DFT results

RPBE on rescaled PBEsol geometries predicts that the (112) surface plane of nickel disilicide (NiSi$_{2}$) (fluorite structure, unreconstructed, terrace ending in a whole Si-Ni-Si layer, vicinal to (111), lowest-energy edge termination in PBEsol at midway chemical potentials, whose least coordinated atom is Si with 5 neighbours, stoichiometric) (remark: not checked against measurements) has a work function of 4.7 eV.
LAK predicts that interstitial O atom in a symmetric Mo(110)/amorphous Al$_{2}$O$_{3}$/Mo(110) structure (8.8 Å from the outermost electrode plane at interface 1, in a-Al$_{2}$O$_{3}$, 8.9×10¹³ cm⁻²) (remark: one site in one model; includes another atom's leaving its site; includes a wider rearrangement of the stack; a lone defect's would differ; only one void was searched; not checked against measurements) has a formation energy at the electrode's Fermi level (against O2 molecules) of -3.98 eV.
PBEsol on HSE06 geometries gives Cl on C's site next to interstitial H in 4H-SiC [P63mc] (4H polytype, charge -1, spin 1/2, on the hexagonal site of C, about C1 symmetry, nucleus: C with 4 Si at 1.88 to 1.91 Å, 4.4 Å from the atom with the most spin) an isotropic ¹³C hyperfine coupling a of 21.1 MHz, an axial ¹³C hyperfine coupling b (A∥ = a + 2b) of 1.57 MHz and a net spin on the atom (in its Voronoi cell) of 0.016 electrons.
PBE0-D3(BJ) on r2SCAN+rVV10 geometries gives the reaction Hf-N + H2O → Hf-OH + H-N of one molecule with one Hf-N bond in a-Hf$_{2}$Si$_{2}$O$_{5}$N$_{2}$ (at a typical bond of length 2.12 Å, where the Hf under attack has 3 O and 2 N neighbors and the departing N has 1 Si and 2 Hf, at 99° and 135° to the bond) (remark: not checked against measurements; a learned potential made the glass; the search is unsure in glasses with a metal) an energy of the molecule beside the bond before it reacts (relative to the free gas and the empty glass) of 0.29 eV.
r2SCAN+rVV10 gives perovskite (SrTiO$_{3}$)_8 containing 1 substitutional Sn at Ti positions (stress-free, space group R3, pseudocubic axes a ≤ b ≤ c) (remark: not checked against measurements; omits the quantum motion that keeps real SrTiO3 non-polar; includes local shifts around the defects) a mean polar displacement of Ti along a of 0.047 Å, a mean polar displacement of Ti along b of 0.047 Å and a mean polar displacement of Ti along c of 0.047 Å.
B2GP-PLYP-D3(BJ)//ωB97X-D3(BJ) gives the reaction ClO(g) + e⁻ → O⁺(g) + Cl⁻(g) + e⁻ (remark: not checked against measurements) a thermochemical threshold energy at 0 K of 12.66 eV.
RPBE//r2SCAN+rVV10 predicts that the reaction O-Hf(C5H5)(NMe2)2* + O3 → O-Hf(C5H5)(NMe2)(NMeCH2-OOOH)* (oxidant's insertion; following O-H* + HfCp(NMe2)3 → O-Hf(C5H5)(NMe2)2* + HNMe2; the grafted Hf is bonded to two O of the surface) on hydroxylated m-HfO$_{2}$($\bar{1}$11) (2.3 terminal OH nm⁻², 2.3 bridging OH nm⁻²) (surface cell area 1.31 nm²) (remark: not checked against measurements; a barrierless path may exist; a higher saddle may lie on the way; an electron probably moves on adsorption; its electronic state is in doubt; one determinant describes ozone poorly; the surface has already gained unpaired spins) has an activation barrier (from the adsorbed state) of 0.89 eV.
detailed balance with unit sticking on rev-vdW-DF2 predicts that adsorbed Al(Me-amd)Cl$_{2}$ on Al$_{3}$Sc(111) with Al/Sc termination (Me-amd: N,N'-dimethylacetamidinate) (remark: this method missed its lab check on binding energies; a pose with a barely broken bond is lower; some starts fell apart, so it may be short-lived) has a log10 of the desorption rate constant in s⁻¹ (200 °C) of 4.2, a log10 of the desorption rate constant in s⁻¹ (300 °C) of 6.8 and a log10 of the desorption rate constant in s⁻¹ (400 °C) of 8.6.